Simulation summary

Within BEEF-vdW on rescaled rev-vdW-DF2 geometries, Al in place of one Ti atom in the top plane of the Ti(0001) surface (remark: the same calculation in rev-vdW-DF2 missed its lab check on pure metals; magnetic, but relaxed without spin) is found to have a substitution energy of Al for Ti relative to bulk Al and bulk Ti of -1.31 eV and a segregation energy relative to the equivalent site 4.5 Å below the surface (negative if this site is favored) of -0.32 eV.

gas-phase abstraction from NiCl₂ by CH₃ to form NiCl and CH₃Cl was studied in PBE0-D3(BJ)//ωB97X-D3(BJ) (remark: the same calculation in ωB97M-V missed its lab check on transition metals' reaction enthalpies), where its ΔHr(T = 298 K) equals 9.2 kJ mol⁻¹.

The reaction Et2S → C4H9S* + H* (by C-H scission; Et2S = diethyl sulfide) on clean (0001) surface of ruthenium (cell footprint 1.01 nm², gas pressure set to 10 Pa) was studied in transition-state theory on r²SCAN+rVV10 (remark: this method missed its lab check on sticking probabilities; assumes that the H is carried off), where its log10 of net reaction events per site per second at 150 °C, disregarding competing reactions equals 4.4, its log10 of net reaction events per site per second at 250 °C, disregarding competing reactions equals 4.4, its log10 of net reaction events per site per second at 350 °C, disregarding competing reactions equals 4.3 and its log10 of net reaction events per site per second at 450 °C, disregarding competing reactions equals 4.3.

the intrinsic stacking fault on (111) in a random zinc-blende GaAs0.5Sb0.5 alloy (without segregation) was studied in r2SCAN meta-GGA, where its rigid-body expansion along the fault-plane normal equals 0.034 Å.

Within RPBE, Si_Ru substitutional defect at the coincidence-site interface of RuAl(110) and TiN(111) with N termination of TiN (solute coverage 1 atom per 1.64 nm², 13:21 coincidence cell, 11.3° rotation, TiN strained 1.7% and -1.2%) (remark: the same calculation in r2SCAN missed its lab check; an idealized interface, with no sites tried inside the TiN) is found to have a Rice-Wang change in work of separation per solute atom, solute on the RuAl fracture surface (negative if embrittling) of -0.12 eV.

The reaction SiCl3* + H* → SiCl2* + HCl(g) (elimination from an adsorbed fragment; the group's Cl leaves with the other site's H, and its Si atom bonds to that site) at the two atoms of one dimer (Ge-SiCl3 and Ge-H) on otherwise H-covered Si(001)-2×1 (2.36 nm² cell) was studied in RPBE//r²SCAN+rVV10 (remark: not checked against measurements), where its forward activation energy equals 2.37 eV and its Ea,rev (from adsorbed products) equals 0.63 eV.

Within PBE0-D3(BJ)//ωB97X-D3(BJ), the gas-phase ion-pair formation e⁻ + SnEt2Cl2 → SnEt2Cl⁺ + Cl⁻ + e⁻ (remark: not checked against measurements) is found to have a minimum energy thermochemically required for the reaction at 0 K of 7.22 eV.

The reaction HfCp(OMe)3 → Hf(OMe)3* + C5H5* (HfCp(OMe)3 = (cyclopentadienyl)trimethoxohafnium) on clean (110) surface of molybdenum (cell footprint 1.12 nm², gas pressure set to 10 Pa) was studied in transition-state theory on r²SCAN+rVV10 (remark: this method missed its lab check on sticking probabilities; crowded by its periodic images; from a constrained structure, not a true saddle; the product can fall back, so it assumes a further step that takes 1 s; with estimated vibrations), where its log10 of net reaction events per site per second at 150 °C, disregarding competing reactions equals 1.6, its log10 of net reaction events per site per second at 250 °C, disregarding competing reactions equals 3.5, its log10 of net reaction events per site per second at 350 °C, disregarding competing reactions equals 3.5 and its log10 of net reaction events per site per second at 450 °C, disregarding competing reactions equals 3.0.